First-principles data

Y₂RhGa₃ (11-2) in Cm by r2SCAN+rVV10 => specific surface energy 1.41 J m⁻²
Mn₃FeS₆ (11-23) in R-3 by r2SCAN+rVV10 (remark: perhaps lowered by a distortion) => specific surface energy 0.55 J m⁻²
CaIrF₆ (0001) in R-3 by DFT (r2SCAN) (remark: perhaps lowered by a distortion) => specific surface energy 0.51 J m⁻²
Zr2ZnN in Cmcm, (130) surface by DFT (r2SCAN) => specific surface energy 1.81 J m⁻²
cubic perovskite strontium ferrate(IV), (110)-oriented surface by DFT (r2SCAN) => specific surface energy 1.01 J m⁻²
Ca2In in Pnma, (100) surface by DFT (PBEsol) (remark: perhaps lowered by a distortion) => specific surface energy 0.72 J m⁻²
ZrSb2 in Pnnm, (100) surface by DFT (r2SCAN) => specific surface energy 0.90 J m⁻²
Ba2CuO2Br in R-3m, (10-14) surface by DFT (r2SCAN) => specific surface energy 0.39 J m⁻²
strontium magnesium tungstate (Sr₂MgWO₆) in P2₁/c, (010)-oriented surface by DFT (r2SCAN) => specific surface energy 1.23 J m⁻²
U2GaAl3 in R-3m, (02-21) surface by DFT (r2SCAN) => specific surface energy 1.38 J m⁻²
ordered CuGa₀.₀₆₂₅Al₀.₉₃₇₅SeS (100) in C2 by DFT (r2SCAN) (remark: perhaps lowered by a distortion) => specific surface energy 1.00 J m⁻²
IrPS (100) in P2₁3 by DFT (r2SCAN) => specific surface energy 1.67 J m⁻²
Ti3MoIr2 in P-3m1, (10-13) surface by DFT (r2SCAN) => specific surface energy 2.89 J m⁻²
Fe₂Ir (001) in Cmcm by DFT (r2SCAN) => specific surface energy 2.47 J m⁻²
Tb₁₆WP₁₅ (100) in Im-3m by DFT (r2SCAN) => specific surface energy 0.81 J m⁻²
Sc3HgS in Pnma, (001) surface by r2SCAN+rVV10 => specific surface energy 1.48 J m⁻²
Sc₈Ti₉SnB₃₆ (01-15) in R-3m by DFT (r2SCAN) => specific surface energy 2.96 J m⁻²
L11 NiCu in R-3m, (0001) surface by DFT (r2SCAN) => specific surface energy 1.89 J m⁻²
ordered Cd₀.₂Zn₀.₈O (101) in I-4m2 by DFT (r2SCAN) (remark: may be polar) => specific surface energy 1.20 J m⁻²
Mo3PdPtN in P213, (211) surface by DFT (r2SCAN) => specific surface energy 2.66 J m⁻²
ordered CdGeSb₀.₅As₁.₅ (210) in C2 by r2SCAN+rVV10 => specific surface energy 0.68 J m⁻²
HoCo₄Ni (30-31) in P-6m2 by DFT (r2SCAN) => specific surface energy 2.09 J m⁻²
scandium metaphosphate (ScP₃O₉) in P-1, (11-1)-oriented surface by DFT (r2SCAN) => specific surface energy 0.89 J m⁻²
CaGa₅ (21-31) in P6/mmm by DFT (LDA) => specific surface energy 0.64 J m⁻²